Simulation summary

Crystal, Symmetry, System, Functional, Result
Sn2Pr, "Cmmm, No. 65", -, DFT-r2SCAN, Sn–Sn nearest-neighbor distance 2.99 Å; closest Pr–Sn contact distance 3.28 Å
GaZnNb4, "P4/mcc, No. 124", -, DFT-r2SCAN, size of the Zn NMR quadrupolar coupling CQ 6.13 MHz; highest-frequency Zn NQR line 1.84 MHz; main component Vzz of the EFG tensor at Ga 6.49 ×10²¹ V/m²; gallium electric field gradient (EFG) asymmetry parameter 0.00; size of the Ga NMR quadrupolar coupling CQ 26.8 MHz; highest-frequency Ga NQR line 13.4 MHz
Rh2MnNa3Se6, "C2/m, No. 12", -, DFT-HSE06, theoretical minimum direct band gap 0.22 eV
PtCa3NaO6, "R-3c, No. 167", -, DFT-r2SCAN, size of the Ca NMR quadrupolar coupling CQ 2.34 MHz; highest-frequency Ca NQR line 0.492 MHz; main component Vzz of the EFG tensor at O 10.8 ×10²¹ V/m²; oxygen electric field gradient (EFG) asymmetry parameter 0.21; size of the O NMR quadrupolar coupling CQ 6.71 MHz; highest-frequency O NQR line 2.00 MHz
Y4RhTeSe2, P2/m, -, r2SCAN+rVV10, shear elastic modulus 35.8 GPa; E 91.7 GPa; transverse contraction ratio 0.28; density 6.10 g cm⁻³; bulk modulus B 70.2 GPa; A^U 0.96
Ru5V3, "Cmmm, No. 65", -, DFT-r2SCAN, unscreened Drude ħω_p 4.34 eV; minimum unscreened plasma energy over polarizations 3.78 eV; lowest plasmon energy 10.99 eV; percentage of solar radiation absorbed by an opaque slab 32 %; daylight transmittance of a 10 nm film 7 %; bandwidth of hyperbolic dispersion 0.00 eV
Ag3MnI6O18, "P-1, No. 2", -, r2SCAN shifted to the HSE06 gap, "refractive index at 589 nm for light polarized at 7° to b 2.11; n (λ = 589 nm, E at 35° to a) 2.22; 589 nm refractive index for polarization 29° off the c-axis 2.33"
La2NCl, "R-3m, No. 166", -, DFT-r2SCAN, formation energy from the elements -1.85 eV/atom
Ga8Cu3Sc3, "Immm, No. 71", -, DFT-r2SCAN, DOS at the Fermi level 0.37 per eV per atom
Pt8PdW2, "C2/m, No. 12", -, DFT-r2SCAN, "ωp 3.59 eV; Fermi velocity vF (rms) 3.02 ×10⁵ m/s; λ × ρ0 12.7 ×10⁻¹⁶ Ω m²; ωp,min 2.77 eV; maximum Drude plasma frequency 4.06 eV; ρλ along the most favorable axis 10.1 ×10⁻¹⁶ Ω m²"
Al2Ag3Ba, "Cmcm, No. 63", -, DFT-r2SCAN, electron occupation of the 5p subshell per barium atom 6.0; normalized first moment of the occupied Ba 5p projected density of states about EF -14.11 eV; electron occupation of the 4d subshell per silver atom 9.8; normalized first moment of the occupied Ag 4d projected density of states about EF -5.35 eV; electron occupation of the 3p subshell per aluminum atom 2.8; normalized first moment of the occupied Al 3p projected density of states about EF -2.91 eV
PtCoF6, "R-3, No. 148", -, r2SCAN+U shifted to the HSE06 gap, "RI at 589 nm (polarization ⊥ c) 1.85; n (E ∥ c, λ = 589 nm) 1.89"
Zr2BaS4, "Cmcm, No. 63", -, DFT-HSE06, theoretical band-gap energy 0.00 eV
ScHCl2, "P6_3/mmc, No. 194", -, r2SCAN with spin–orbit coupling, SOC-corrected r2SCAN band gap 3.37 eV
Eu3OsO7, Cmcm, 151Eu Mössbauer spectrum, DFT-r2SCAN, average isomer shift relative to EuF3 -0.3 mm/s
Zn2CuSbSe4, "I-42m, No. 121", -, r2SCAN+rVV10 shifted to the HSE06 gap, long-wavelength refractive index 3.16; electronic dielectric constant 9.96; real part of the complex refractive index at 589 nm 3.28; long-wavelength refractive-index anisotropy 0.195; birefringence at a wavelength of 589 nm 0.167; optical absorption edge at 1 μm⁻¹ (direct transitions only) 1.69 eV
VAmSr2O6, "Fm-3m, No. 225", -, DFT-r2SCAN, Fermi-level DOS projected onto Sr 4d orbitals (per eV per Sr atom) 0.017; Fermi-level DOS projected onto Am 6d orbitals (per eV per Am atom) 0.081; Fermi-level DOS projected onto Am 5f orbitals (per eV per Am atom) 0.94; Fermi-level DOS projected onto V 3d orbitals (per eV per V atom) 0.73; Fermi-level DOS projected onto O 2p orbitals (per eV per O atom) 0.061
C15H19NO5, "P-1, No. 2", -, DFT-HSE06, theoretical band-gap energy 3.63 eV
Zr2AlB2, Cmmm, -, DFT-r2SCAN, electron occupation of the 4d subshell per zirconium atom 3.1; normalized first moment of the occupied Zr 4d projected density of states about EF -2.99 eV; electron occupation of the 3p subshell per aluminum atom 2.1; normalized first moment of the occupied Al 3p projected density of states about EF -3.37 eV; electron occupation of the 2p subshell per boron atom 2.5; normalized first moment of the occupied B 2p projected density of states about EF -4.25 eV
AlSr3O, "Pm-3m, No. 221", -, r2SCAN+rVV10, average Bader charge of Sr 1.29 e; average Bader charge of Al -2.30 e; average Bader charge of O -1.56 e
AuSn2Bi, Cmcm, -, r2SCAN+rVV10, DOS at the Fermi level 0.36 per eV per atom
LiHoS2, R-3m, -, DFT-r2SCAN, C11 125 GPa; C12 33.1 GPa; C13 22.7 GPa; C33 80.6 GPa; C44 22.2 GPa; C14 -5.8 GPa
Sr2SnS4, P21/m, -, DFT-HSE06, theoretical minimum direct band gap 3.14 eV; bandgap calculated with spin–orbit coupling (SOC) 3.14 eV; theoretical direct band gap with SOC 3.14 eV
Sn3InBa2, "Fmmm, No. 69", -, DFT-r2SCAN, imaginary part of the interband dielectric function at 0.5 eV 24; imaginary part of the interband dielectric function at 0.75 eV 28; imaginary part of the interband dielectric function at 1 eV 23; imaginary part of the interband dielectric function at 1.25 eV 16; imaginary part of the interband dielectric function at 1.5 eV 13; imaginary part of the interband dielectric function at 2 eV 17